DFT results

Q: What does r2SCAN+rVV10 give for MnCp2 adsorbed on α-cristobalite SiO2(101) with 4.9 single silanols per nm² (coverage 0.61 per nm², intact) (remark: this method missed its lab check)?
A: The E_ad (negative values indicate attraction to the surface) is -0.86 eV.

Task: estimate the vdW-DF2 result for (3-aminopropyl)triethoxysilane adsorbed on bare Mo(110) (coverage 0.65 per nm², intact) (remark: the same calculation in r2SCAN+rVV10 missed its lab check).
Answer: E_ad (negative values indicate attraction to the surface) -1.58 eV